[HSE06 on r²SCAN+rVV10 geometries] Y-doped wurtzite Al0.75Sc0.25N with Y on 12.5% of cation sites, 0 GPa, one Al30Sc12Y6N48 quasirandom supercell, lowest of the unconstrained ferroelectric switching paths found, 48 formula units: computed bandgap energy (at the transition state) = 3.9 eV
[ωB97M-V//ωB97X-D3(BJ)] the gas-phase dissociative electron attachment e⁻ + SeOCl2 → SeCl2 + O⁻ (remark: not checked against measurements): thermochemical threshold at 0 K = 2.07 eV
[DFT (PBEsol)] a 3-atom Nb cluster on monolayer h-BN, lowest form found, unreacted with the surface (remark: the same calculation in r2SCAN+rVV10 missed its lab check): binding energy per atom relative to isolated adatoms (positive = bound) = 3.38 eV, detachment energy of one atom to an isolated adatom = 5.61 eV, E_f/atom, referenced to the bulk metal = 3.20 eV
[ωB97X-D3(BJ)] gaseous MnCl3⁻, sextet, anion of: manganese trichloride: distance from the manganese centre to a ligand chlorine atom = 2.297 Å, Cl–Mn–Cl angle = 120 degrees